Calculated properties

ScSr₂O₃Cl (space group #129), Cuᵢ× defect, supercell size: 28 atoms / r2SCAN / total magnetization of the cell: 0.999 μB / highest spin magnetic moment among all atomic sites: 0.267 μB